Simulation summary

Crystal & Symmetry & Method & Atomic volume [A^3/atom] \\
\hline
SrCoRuP2 & I-4m2 & r2SCAN & 17.5 \\
CsPb3Cl7 & C2/m & r2SCAN+rVV10 & 29.8 \\